Relaxed structures from a DFT study of interstitial Li at the C core of the 90° Shockley partial in SiC (F-43m)

They can include metastable forms and reference structures, such as a clean host or a free molecule. Learned potentials proposed many of the starting structures, and made any amorphous part.

The defect in the dipole's cell (C288LiSi288, charge +3), relaxed in r2SCAN:
577
Lattice="15.0888 -15.1411 0.0158 16.9147 15.1411 -0.0209 0 0 12.3218" pbc="T T T"
C 8.445 -7.879 0.015
C 13.824 -7.882 0.006
Si 15.608 -7.256 0.006
C 15.641 -5.365 0.006
C 20.927 -5.384 0.008
Si 22.701 -4.793 0.025
Si 6.602 -4.703 0.011
Si 12.089 -4.719 0.003
Si 17.427 -4.74 0.004
C 22.751 -2.904 0.027
C 27.85 -2.917 0.007
C 6.529 -2.806 0.005
C 12.186 -2.822 0.003
C 17.526 -2.85 0.002
Si 2.881 -2.202 0.008
Si 14.026 -2.202 0.004
C 2.636 -0.311 0.021
C 14.276 -0.315 0.005
Si 6.044 0.374 0.026
C 16.272 2.211 -0.002
C 27.272 2.157 0.002
Si 18.073 2.845 -0.004
Si 12.825 2.905 -0.001
C 18.153 4.732 -0.001
C 23.552 4.699 0.03
C 12.864 4.765 0.005
Si 25.363 5.34 0.004
Si 14.63 5.381 0.002
Si 19.947 5.357 0.005
C 9.341 7.243 -0.002
C 14.637 7.256 0.005
C 19.968 7.253 0
Si 11.106 7.855 0.019
Si 16.402 7.889 -0.002
Si 21.755 7.887 0.006
C 11.083 9.717 0.047
C 16.366 9.775 -0.006
C 21.733 9.789 -0.005
Si 12.831 10.355 0.005
Si 18.13 10.407 -0.009
C 18.037 12.299 -0.017
Si 10.931 0.507 0.11
Si 23.577 2.804 0.108
Si 24.524 -2.329 0.171
C 25.064 -0.498 0.61
Si 8.784 0.518 1.199
C 26.596 -0.493 1.316
C 13.058 -12.935 1.543
Si 14.818 -12.293 1.548
C 14.741 -10.406 1.547
C 20.033 -10.367 1.532
Si 16.507 -9.769 1.546
C 11.131 -7.886 1.546
C 16.492 -7.885 1.545
C 21.778 -7.882 1.54
Si 12.931 -7.255 1.548
Si 18.261 -7.252 1.545
C 12.964 -5.352 1.548
C 18.29 -5.371 1.544
C 7.55 -5.301 1.546
Si 20.064 -4.761 1.548
Si 9.366 -4.671 1.512
Si 14.77 -4.733 1.547
C 20.143 -2.875 1.543
C 14.871 -2.838 1.548
C 9.404 -2.734 1.459
Si 11.322 -2.164 1.528
Si 16.687 -2.21 1.542
C 22.162 -0.399 1.507
C 16.919 -0.32 1.529
Si 18.736 0.308 1.512
Si 30.182 0.313 1.509
C 3.264 2.23 1.532
C 13.639 2.224 1.54
C 18.958 2.195 1.525
C 8.447 2.32 1.473
Si 20.793 2.801 1.536
Si 4.981 2.912 1.514
Si 15.424 2.855 1.54
Si 10.203 2.954 1.531
C 15.493 4.738 1.541
C 20.849 4.703 1.537
C 26.247 4.668 1.537
C 10.219 4.795 1.54
Si 6.697 5.407 1.511
Si 11.99 5.386 1.545
Si 17.274 5.37 1.54
C 17.291 7.259 1.539
C 22.667 7.254 1.548
Si 13.75 7.875 1.547
Si 19.071 7.89 1.539
C 13.716 9.75 1.548
C 19.043 9.786 1.534
Si 15.466 10.395 1.535
Si 20.821 10.425 1.534
C 15.376 12.281 1.522
Si 17.115 12.928 1.521
C 16.903 14.821 1.514
Si 11.137 -9.803 1.551
Si 23.548 -7.292 1.552
Si 7.546 -7.234 1.559
C 23.544 -5.446 1.561
Si 25.294 -4.838 1.626
C 3.829 -2.816 1.553
Si 21.92 -2.292 1.563
Si 26.969 -2.331 1.555
Si 5.61 -2.158 1.566
C 5.337 -0.266 1.607
C 11.713 -0.295 1.586
Si 3.471 0.349 1.559
Si 13.488 0.341 1.555
Si 26.284 2.731 1.554
Si 22.652 5.337 1.572
C 11.989 7.245 1.556
C 25.264 -2.993 1.715
C 24.392 2.111 1.664
Si 23.917 0.231 1.871
C 9.084 -0.279 2.931
Si 8.589 -2.121 3.033
C 29.287 -0.336 3.009
Si 21.331 0.262 3.032
Si 27.409 0.265 2.964
Si 7.581 2.959 3.022
C 7.581 4.802 3.047
C 15.72 -12.926 3.087
Si 17.464 -12.28 3.089
C 12.054 -10.421 3.087
C 17.398 -10.401 3.086
Si 13.837 -9.781 3.086
Si 19.149 -9.757 3.082
C 8.443 -7.885 3.094
C 13.824 -7.886 3.086
C 19.133 -7.889 3.084
Si 15.608 -7.257 3.085
Si 20.896 -7.274 3.082
Si 10.238 -7.235 3.084
C 15.644 -5.366 3.085
C 20.904 -5.419 3.087
C 10.256 -5.304 3.073
Si 22.671 -4.851 3.095
Si 12.079 -4.709 3.087
Si 17.429 -4.739 3.084
Si 6.652 -4.649 3.092
C 22.677 -3.025 3.094
C 27.852 -2.902 3.102
C 12.156 -2.804 3.095
C 17.529 -2.849 3.082
C 6.649 -2.675 3.09
Si 2.871 -2.203 3.086
Si 14.016 -2.197 3.09
Si 19.319 -2.23 3.081
C 2.637 -0.309 3.086
C 14.274 -0.309 3.105
C 19.536 -0.339 3.059
Si 0.825 0.326 3.069
Si 16.092 0.326 3.084
Si 10.864 0.362 3.102
C 11.013 2.242 3.065
C 16.279 2.211 3.076
C 21.659 2.151 3.093
C 27.251 2.164 3.063
C 5.829 2.344 3.066
Si 18.084 2.843 3.073
Si 29.04 2.821 3.059
Si 12.791 2.864 3.078
C 12.846 4.739 3.084
C 18.158 4.734 3.076
C 23.546 4.682 3.126
Si 25.355 5.328 3.085
Si 9.345 5.406 3.076
Si 14.62 5.368 3.082
Si 19.955 5.356 3.08
C 14.63 7.246 3.084
C 9.34 7.253 3.083
C 19.978 7.261 3.077
Si 11.109 7.851 3.102
Si 16.397 7.883 3.079
Si 21.77 7.904 3.084
C 11.093 9.701 3.129
C 16.363 9.771 3.075
C 21.764 9.828 3.074
Si 12.83 10.359 3.094
Si 18.126 10.404 3.072
C 18.032 12.295 3.062
Si 14.47 12.916 3.054
Si 5.99 0.506 3.184
Si 23.536 2.76 3.19
Si 24.357 -2.35 3.268
C 23.841 -0.512 3.731
Si 8.13 0.524 4.286
C 22.303 -0.507 4.408
C 26.736 -0.379 4.547
C 13.045 -12.938 4.619
Si 14.812 -12.297 4.625
C 14.738 -10.409 4.627
C 20.033 -10.364 4.63
Si 11.154 -9.78 4.627
Si 16.504 -9.771 4.626
C 11.141 -7.873 4.623
C 16.49 -7.887 4.626
C 21.78 -7.88 4.623
Si 18.259 -7.255 4.623
Si 23.549 -7.282 4.639
Si 7.544 -7.236 4.635
Si 12.936 -7.249 4.624
C 12.969 -5.351 4.622
C 18.286 -5.377 4.625
C 23.547 -5.43 4.646
C 7.55 -5.304 4.632
Si 20.06 -4.77 4.624
Si 9.364 -4.673 4.626
Si 14.773 -4.732 4.624
C 20.133 -2.895 4.622
C 3.815 -2.829 4.621
C 14.877 -2.84 4.624
C 9.399 -2.736 4.626
Si 21.905 -2.335 4.613
Si 26.963 -2.272 4.631
Si 5.586 -2.162 4.626
Si 16.691 -2.208 4.622
C 16.922 -0.319 4.62
Si 3.425 0.347 4.636
Si 13.439 0.346 4.645
Si 18.731 0.314 4.604
Si 30.158 0.311 4.568
C 3.26 2.231 4.618
C 13.632 2.224 4.621
C 18.945 2.203 4.616
C 8.438 2.322 4.559
Si 20.773 2.819 4.618
Si 26.346 2.809 4.633
Si 4.98 2.916 4.622
Si 10.197 2.916 4.598
Si 15.424 2.852 4.617
C 15.492 4.736 4.62
C 20.84 4.718 4.624
C 26.282 4.712 4.619
C 10.216 4.771 4.611
Si 22.647 5.343 4.644
Si 6.699 5.407 4.598
Si 11.986 5.378 4.626
Si 17.275 5.367 4.618
C 11.988 7.239 4.638
C 17.291 7.256 4.618
C 22.664 7.259 4.627
Si 13.75 7.87 4.626
Si 19.071 7.884 4.618
C 13.719 9.743 4.627
C 19.041 9.78 4.611
Si 15.465 10.396 4.614
Si 20.817 10.418 4.611
C 15.374 12.287 4.6
Si 17.114 12.93 4.599
C 16.897 14.823 4.581
Si 25.303 -4.825 4.684
C 25.279 -2.972 4.74
Si 11.291 -2.163 4.651
C 5.204 -0.287 4.674
C 11.57 -0.273 4.691
C 24.562 2.143 4.734
Si 24.991 0.26 4.95
C 7.826 -0.289 6
Si 21.508 0.256 6.04
Si 8.324 -2.155 6.106
C 19.625 -0.341 6.102
C 29.367 -0.339 6.124
Si 27.573 0.264 6.079
C 21.693 2.154 6.135
C 5.875 2.258 6.147
Si 29.052 2.832 6.15
Si 7.584 2.945 6.11
C 7.58 4.792 6.132
C 18.038 12.299 6.143
Si 14.475 12.907 6.141
C 15.715 -12.926 6.167
Si 17.46 -12.279 6.17
C 12.059 -10.413 6.168
C 17.398 -10.397 6.167
Si 13.84 -9.776 6.168
Si 19.148 -9.74 6.163
C 8.444 -7.881 6.175
C 13.825 -7.881 6.167
C 19.139 -7.871 6.164
Si 15.609 -7.254 6.166
Si 20.907 -7.254 6.163
Si 10.243 -7.243 6.164
C 15.643 -5.363 6.166
C 20.928 -5.383 6.168
C 10.271 -5.328 6.153
Si 22.701 -4.791 6.183
Si 6.602 -4.703 6.17
Si 12.089 -4.719 6.163
Si 17.431 -4.736 6.164
C 22.754 -2.905 6.184
C 27.848 -2.915 6.168
C 6.529 -2.806 6.166
C 12.186 -2.822 6.164
C 17.533 -2.846 6.162
Si 2.881 -2.202 6.168
Si 14.027 -2.202 6.164
Si 19.331 -2.226 6.152
C 2.636 -0.311 6.182
C 14.276 -0.314 6.166
Si 0.815 0.326 6.156
Si 16.083 0.325 6.152
Si 6.044 0.374 6.187
C 16.274 2.211 6.159
C 27.277 2.16 6.16
C 11.061 2.343 6.155
Si 18.079 2.845 6.153
Si 23.548 2.762 6.207
Si 12.825 2.905 6.16
C 18.153 4.733 6.16
C 23.551 4.686 6.183
C 12.864 4.765 6.166
Si 25.356 5.334 6.16
Si 9.346 5.393 6.15
Si 14.63 5.381 6.162
Si 19.949 5.354 6.162
C 9.342 7.243 6.159
C 14.637 7.256 6.166
C 19.968 7.252 6.161
Si 11.106 7.856 6.181
Si 16.402 7.889 6.159
Si 21.755 7.889 6.162
C 11.083 9.717 6.208
C 16.366 9.775 6.155
C 21.733 9.791 6.154
Si 12.83 10.356 6.166
Si 18.13 10.407 6.152
Si 24.524 -2.325 6.33
Si 10.931 0.507 6.271
C 25.057 -0.496 6.767
Si 8.784 0.518 7.359
C 26.593 -0.491 7.475
C 9.404 -2.733 7.619
C 22.168 -0.39 7.641
C 8.447 2.32 7.634
C 13.059 -12.935 7.704
Si 14.819 -12.292 7.708
C 14.742 -10.405 7.708
C 20.033 -10.367 7.693
Si 11.139 -9.8 7.709
Si 16.507 -9.768 7.707
C 11.133 -7.884 7.707
C 16.492 -7.884 7.706
C 21.778 -7.882 7.701
Si 12.932 -7.254 7.708
Si 18.262 -7.251 7.705
Si 23.548 -7.292 7.712
Si 7.547 -7.231 7.716
C 12.965 -5.351 7.708
C 18.291 -5.37 7.705
C 23.544 -5.446 7.72
C 7.551 -5.299 7.707
Si 20.065 -4.758 7.706
Si 9.367 -4.669 7.672
Si 14.771 -4.732 7.707
C 20.145 -2.873 7.701
C 3.829 -2.816 7.714
C 14.872 -2.837 7.708
Si 21.922 -2.287 7.71
Si 26.968 -2.329 7.714
Si 5.61 -2.158 7.726
Si 11.323 -2.163 7.689
Si 16.689 -2.208 7.699
C 11.713 -0.295 7.747
C 16.922 -0.32 7.685
Si 3.471 0.349 7.72
Si 13.488 0.341 7.715
Si 18.744 0.309 7.651
Si 30.181 0.314 7.667
C 3.264 2.23 7.693
C 13.64 2.224 7.701
C 18.961 2.196 7.69
Si 26.29 2.735 7.7
Si 20.796 2.803 7.686
Si 4.981 2.912 7.675
Si 15.424 2.855 7.699
Si 10.202 2.954 7.692
C 15.494 4.738 7.702
C 20.85 4.706 7.703
C 26.25 4.671 7.695
C 10.219 4.795 7.701
Si 22.652 5.346 7.711
Si 6.697 5.407 7.672
Si 11.991 5.386 7.706
Si 17.274 5.371 7.699
C 11.989 7.245 7.717
C 17.291 7.259 7.7
C 22.667 7.26 7.704
Si 13.75 7.875 7.707
Si 19.071 7.89 7.699
C 13.717 9.751 7.708
C 19.043 9.786 7.695
Si 15.466 10.395 7.696
Si 20.821 10.426 7.694
C 15.376 12.282 7.683
Si 17.115 12.928 7.681
C 16.903 14.821 7.674
Si 25.294 -4.838 7.786
C 5.337 -0.266 7.768
C 24.4 2.116 7.794
C 25.263 -2.991 7.877
Si 23.916 0.238 8.021
C 9.084 -0.278 9.092
Si 21.295 0.229 9.14
Si 27.413 0.265 9.115
C 15.72 -12.926 9.248
C 12.054 -10.421 9.247
C 17.397 -10.401 9.247
Si 13.838 -9.781 9.247
Si 19.149 -9.757 9.243
C 13.824 -7.886 9.247
C 19.133 -7.888 9.244
Si 15.608 -7.257 9.246
Si 20.896 -7.274 9.243
Si 10.242 -7.229 9.244
C 15.643 -5.367 9.245
C 20.903 -5.418 9.247
C 10.257 -5.301 9.234
Si 12.081 -4.707 9.247
Si 17.428 -4.74 9.244
C 17.525 -2.851 9.241
Si 2.871 -2.203 9.247
Si 14.017 -2.196 9.25
Si 19.313 -2.238 9.237
Si 8.589 -2.121 9.194
C 2.637 -0.309 9.247
C 19.518 -0.345 9.214
C 29.288 -0.336 9.167
Si 0.825 0.326 9.23
Si 16.093 0.326 9.24
C 11.013 2.242 9.226
C 16.278 2.211 9.237
C 27.248 2.164 9.221
C 5.829 2.344 9.227
Si 18.08 2.843 9.229
Si 29.041 2.822 9.218
Si 12.791 2.864 9.238
Si 7.581 2.959 9.183
C 12.846 4.739 9.245
C 18.158 4.734 9.238
C 7.581 4.802 9.208
Si 25.371 5.347 9.24
Si 9.345 5.406 9.237
Si 14.62 5.368 9.242
Si 19.954 5.361 9.238
C 14.63 7.246 9.245
C 9.34 7.254 9.244
C 19.978 7.264 9.239
Si 16.398 7.884 9.24
Si 21.771 7.905 9.243
C 16.363 9.771 9.236
C 21.764 9.828 9.235
Si 18.126 10.405 9.232
C 18.032 12.296 9.223
Si 14.471 12.915 9.214
Si 17.464 -12.28 9.25
C 8.447 -7.875 9.255
Si 22.67 -4.852 9.253
Si 6.653 -4.648 9.253
C 22.674 -3.022 9.251
C 27.852 -2.903 9.261
C 12.157 -2.803 9.255
C 6.649 -2.674 9.251
C 14.275 -0.309 9.265
Si 10.864 0.362 9.263
Si 5.989 0.506 9.345
C 21.67 2.152 9.26
Si 23.583 2.85 9.27
C 23.555 4.722 9.276
Si 11.11 7.85 9.263
C 11.093 9.702 9.29
Si 12.831 10.358 9.254
Si 24.356 -2.355 9.427
C 23.836 -0.509 9.907
Si 8.13 0.524 10.448
C 22.254 -0.537 10.561
C 26.753 -0.385 10.704
Si 30.159 0.311 10.727
Li 22.787 1.289 10.728
C 8.438 2.322 10.72
C 16.897 14.823 10.741
C 13.043 -12.938 10.78
Si 14.812 -12.297 10.786
C 14.737 -10.409 10.788
C 20.033 -10.365 10.791
Si 11.157 -9.778 10.788
Si 16.504 -9.772 10.787
C 11.142 -7.871 10.784
C 16.489 -7.888 10.787
C 21.78 -7.879 10.784
Si 18.258 -7.257 10.784
Si 23.549 -7.282 10.8
Si 7.547 -7.233 10.797
Si 12.937 -7.249 10.786
C 12.969 -5.35 10.783
C 18.283 -5.379 10.786
C 23.546 -5.429 10.806
C 7.55 -5.303 10.793
Si 20.056 -4.776 10.786
Si 25.303 -4.827 10.844
Si 9.365 -4.671 10.787
Si 14.773 -4.733 10.785
C 20.124 -2.9 10.784
C 3.816 -2.829 10.782
C 14.876 -2.84 10.785
C 9.4 -2.736 10.787
Si 21.895 -2.36 10.776
Si 26.968 -2.281 10.791
Si 5.587 -2.163 10.787
Si 11.292 -2.163 10.812
Si 16.688 -2.21 10.782
C 5.204 -0.288 10.835
C 16.919 -0.32 10.78
Si 3.425 0.347 10.796
Si 13.44 0.346 10.805
Si 18.72 0.312 10.762
C 3.26 2.231 10.779
C 13.631 2.223 10.782
C 18.94 2.201 10.776
Si 20.747 2.836 10.778
Si 26.357 2.814 10.793
Si 4.98 2.916 10.783
Si 10.197 2.916 10.759
Si 15.422 2.852 10.778
C 15.492 4.736 10.781
C 20.84 4.722 10.786
C 26.282 4.715 10.779
C 10.216 4.772 10.772
Si 6.699 5.407 10.759
Si 11.986 5.378 10.787
Si 17.274 5.367 10.779
Si 22.647 5.351 10.809
C 11.988 7.239 10.799
C 17.291 7.256 10.779
C 22.665 7.261 10.789
Si 13.75 7.87 10.787
Si 19.07 7.886 10.779
C 13.719 9.743 10.788
C 19.041 9.781 10.773
Si 15.465 10.396 10.775
Si 20.818 10.418 10.773
C 15.375 12.286 10.761
Si 17.115 12.93 10.76
C 25.279 -2.971 10.9
C 11.571 -0.273 10.851
C 24.562 2.162 10.902
Si 25.035 0.237 11.126
C 7.826 -0.289 12.162
Si 27.582 0.262 12.246
C 15.715 -12.927 12.328
Si 17.459 -12.279 12.331
C 12.057 -10.414 12.33
C 17.398 -10.397 12.328
Si 13.839 -9.777 12.33
Si 19.148 -9.741 12.324
C 19.138 -7.871 12.325
Si 20.907 -7.255 12.325
Si 10.245 -7.241 12.326
C 10.271 -5.328 12.314
Si 8.324 -2.155 12.267
Si 19.32 -2.241 12.319
C 19.592 -0.352 12.273
C 29.372 -0.34 12.285
Si 21.424 0.206 12.278
Si 0.815 0.326 12.317
Si 16.082 0.325 12.316
C 21.693 2.134 12.286
C 5.875 2.258 12.308
C 11.061 2.343 12.316
Si 29.052 2.832 12.313
Si 7.584 2.946 12.271
C 7.58 4.792 12.293
Si 9.345 5.394 12.311
Si 14.477 12.905 12.303
